| Formula | Symmetry | System | Functional | Result |
|---|---|---|---|---|
| Hf5GaSb3 | P63/mcm | Pb substituting for Sb, 1 in 12 | r²SCAN | density of electronic states g(E) within roughly 0.4 eV on either side of the Fermi level 0.377 states/eV per atom |
| Co2AlSi2 | P-3m1 | Mo substituting for Co, 5.56% Mo | HSE06 | density of electronic states g(E) within roughly 0.4 eV on either side of the Fermi level 0.234 states/eV per atom |
| 4Hc-TaSe2 | P63mc | - | LDA | density of electronic states g(E) within roughly 0.4 eV on either side of the Fermi level 0.685 states/eV per atom |
| MAX-phase V2GaC | - | Cl dopant on a C site, 1 of 8 replaced | PBEsol | density of electronic states g(E) within roughly 0.4 eV on either side of the Fermi level 0.606 states/eV per atom |
| intermetallic CrMnAl | I4mm, no. 107 | vanadium dopant on a Cr site, 1 of 9 replaced | HSE06 | density of electronic states g(E) within roughly 0.4 eV on either side of the Fermi level 0.404 states/eV per atom |
| La3Ru | Pnma | Fe substituting for Ru, 1 in 8 | PBEsol | density of electronic states g(E) within roughly 0.4 eV on either side of the Fermi level 1.151 states/eV per atom |
| intermetallic Mo7Ag | C2/m, no. 12 | Li dopant on an Ag site, 1 of 4 replaced | PBEsol | density of electronic states g(E) within roughly 0.4 eV on either side of the Fermi level 0.723 states/eV per atom |
| HfPtSe2Te2 | P-3m1, no. 164 | Bi dopant on a Te site, 1 of 8 replaced | HSE06 | density of electronic states g(E) within roughly 0.4 eV on either side of the Fermi level 0.168 states/eV per atom |
| intermetallic Hf2IrAl3 | P63/mmc, no. 194 | neutral Al-site vacancy, calculated in a cell of 36 atoms | r²SCAN-L | density of electronic states g(E) within roughly 0.4 eV on either side of the Fermi level 0.793 states/eV per atom |
| Hf6GaSb2 (hafnium gallium antimonide) | P-62m, no. 189 | As dopant on a Sb site, 1 of 6 replaced | rMS-RPBEl | density of electronic states g(E) within roughly 0.4 eV on either side of the Fermi level 0.389 states/eV per atom |
| UCu2Si2 | I4/mmm | Sr substituting for U, 1 in 5 | PBEsol | density of electronic states g(E) within roughly 0.4 eV on either side of the Fermi level 1.134 states/eV per atom; spin polarization around the Fermi energy 69.21 %; total spin magnetic moment of the cell 8.8 μ_B; largest local spin magnetic moment μ_spin 1.903 μ_B |
| intermetallic Ca2Pt3CuGa4 | P-4m2, no. 115 | Sc dopant on a Ca site, 1 of 8 replaced | PBEsol | density of electronic states g(E) within roughly 0.4 eV on either side of the Fermi level 0.484 states/eV per atom |